When sodium tantalum bismuth oxide (Na2TaBiO6) (R3) ((0001) biaxial strain, ε = -1.6%) is calculated with r2SCAN (remark: without LO-TO splitting), the highest zone-center phonon is 838 cm⁻¹.
We ran HLE17 on calcium magnesium selenide (Ca2MgSe3) (P-3m1) and found that its electron effective mass is 0.56 electron masses.